Simulation summary

Compound  Case  Functional  Remark  ¹⁷O isotropic hyperfine coupling constant [MHz]  Principal value of A(¹⁷O) with the smallest magnitude [MHz]  Principal ¹⁷O HFCC (middle in magnitude) [MHz]  Oxygen-17 principal hyperfine parameter A of largest magnitude [MHz]
amorphous In-Ga-O with In:Ga = 1:5  O atom (neighbours Ga at 1.87 Å (which has 5 O), Ga at 1.89 Å (4 O), In at 2.26 Å (6 O); 4.05 Å from the defect) at an O vacancy holding one H (charge 0; as H on metal; the missing O was bonded to 1 In and 2 Ga; nearest metals Ga at 1.9 Å, In at 2.2 Å, Ga at 2.3 Å, Ga at 3.1 Å and Ga at 3.5 Å)  HSE06 on r2SCAN geometries  not checked against measurements; a learned potential made the glass; this form is never the stable one in HSE06  -49.8  -40.8  -40.9  -67.6
amorphous InGaZnO_x (In/Ga/Zn molar ratio 2/3/1)  O atom (neighbours Ga at 1.87 Å (which has 4 O), In at 2.10 Å (4 O), In at 2.25 Å (6 O); 3.1 Å from the defect) at an O vacancy with one H 3.3 Å away (charge 0; as H on metal; the missing O was bonded to 2 In, 1 Ga and 1 Zn; the metals nearest to the vacant site are In at 1.9 Å, In at 2.0 Å, In at 2.6 Å, In at 2.8 Å and Ga at 3.4 Å)  r²SCAN  not checked against measurements; a learned potential made the glass; this form is never the stable one in HSE06  -74.0  -58.0  -58.0  -107
amorphous phase of InGaZnO$_4$ (270 K/ps quench)  O atom (neighbours Ga at 1.88 Å (which has 4 O), Ga at 1.92 Å (4 O), In at 2.23 Å (4 O); 2.97 Å from the defect) at an O vacancy holding one H (charge 0; as H on metal; the missing O was bonded to 1 In and 2 Ga; nearest metals Ga at 1.7 Å, Ga at 1.7 Å, Zn at 2.9 Å, In at 3.4 Å and Zn at 3.5 Å)  LAK on r2SCAN geometries  not checked against measurements; a learned potential made the glass; this form is never the stable one in HSE06  -58.2  -48.2  -48.3  -78.3
amorphous Ga-Zn-O with Ga:Zn = 2:1  O atom (neighbours Ga at 1.90 Å (which has 4 O), Ga at 1.91 Å (5 O), Ga at 1.94 Å (3 O); 3.02 Å from the defect) at an O vacancy holding one H (charge 0; as H on metal; the missing O was bonded to 2 Ga and 2 Zn; nearest metals Zn at 1.9 Å, Ga at 2.0 Å, Zn at 2.4 Å, Ga at 2.4 Å and Zn at 3.4 Å)  LAK on r2SCAN geometries  not checked against measurements; a learned potential made the glass; it may ionize in a larger cell; this form is never the stable one in HSE06  -102  -94.0  -94.0  -118
amorphous InGaZnO_x (In/Ga/Zn molar ratio 1/3/6)  O atom (neighbours Ga at 1.86 Å (which has 4 O), Ga at 1.87 Å (3 O), Zn at 1.96 Å (5 O); 3.31 Å from the defect) at an O vacancy holding one H (charge 0; as H on metal; the missing O was bonded to 1 In, 1 Ga and 1 Zn; nearest metals Ga at 2.1 Å, Zn at 2.2 Å, In at 2.2 Å, Zn at 3.3 Å and Zn at 3.5 Å)  LAK on r2SCAN geometries  not checked against measurements; a learned potential made the glass; it may ionize in a larger cell; this form is never the stable one in HSE06  -83.0  -74.0  -74.0  -99.0